Calculated properties

- Mo (molybdenum) (Im-3m), Pt randomly substituted for Mo, concentration of 12.0 per 100 host sites: r²SCAN on PBEsol geometries N(E_F) 0.69 states/(eV atom)
- Ir (iridium) (Fm-3m), Nb randomly substituted for Ir, concentration of 5.8 per 100 host sites: DFT-PBEsol N(E_F) 0.85 states/(eV atom)
- TaN (tantalum nitride) (Fm-3m), unsupported 2.92-nm-thick nanosheet with (111) faces, made, 23 atomic layers, symmetric Ta termination: PBEsol + non-self-consistent spin-orbit coupling on rescaled r²SCAN geometries N(E_F) 0.381 states/(eV atom)
- Ru₂Al₃ (I4/mmm), unsupported 2.14-nm-thick nanosheet with (001) faces, made, 15 atomic layers, Al termination top and bottom, bulk-truncated d_12(Al–Ru) = 1.26 Å: RPBE on rescaled r²SCAN geometries N(E_F) 0.231 states/(eV atom)
- Nb₃Al (triniobium aluminide) (Pm-3n), unsupported 1.24-nm-thick nanosheet with (100) faces, made, 9-layer slab, Al/Nb-terminated on both sides: PBEsol + non-self-consistent spin-orbit coupling on rescaled r²SCAN geometries (remark: functionals differ widely on its moments) N(E_F) 1.33 states/(eV atom)
- NiSi (nickel monosilicide) (Pnma), Pd randomly substituted for Ni, 3.1 defects per 100 lattice sites, i.e. 6% of the Ni sublattice: r²SCAN on PBEsol geometries N(E_F) 0.26 states/(eV atom)
- Ta (tantalum) (Im-3m), Zr randomly substituted for Ta, concentration of 12.0 per 100 host sites: LDA on PBEsol geometries N(E_F) 1.4 states/(eV atom)
- NiAl (nickel monoaluminide) (Pm-3m), free-standing [111] nanowire (d = 1.92 nm), Al₆₁Ni₆₁ per period, 122 atoms in total: PBEsol on rescaled r²SCAN geometries N(E_F) 0.533 states/(eV atom)